Simulation summary

Compound  Symmetry  Case  Theory  Remark  Density of states within about 0.4 eV of the Fermi level [states/eV per atom]
MoAs  P63/mmc  P substituting for As, 25% P  DFT (PBE)  -  0.488
WMo2CrN4  P-3m1, no. 164  Mn at the Cr position, site fraction 1/4  DFT-LDA  doubtful  0.526